{"compound": "InGaZnO4 (amorphous, low density, 5.24 g/cm³)", "system": "O atom (bonded to 1 Ga and 2 Zn; 2.49 Å from the defect) at an O vacancy (charge 0; the missing O was bonded to 2 Ga and 1 Zn; nearest metals Ga at 1.7 Å, Ga at 1.8 Å, Zn at 1.9 Å, Zn at 2.9 Å and Zn at 3.6 Å)", "method": "r²SCAN", "remark": "not checked against measurements; a learned potential made the glass; with the core hole its sign may differ", "initial-state O 1s core-level shift (CLS) from the mean O binding energy in the defect-free film [eV]": -0.03, "change in the atom's initial-state O 1s binding energy on introducing the defect [eV]": 0.21}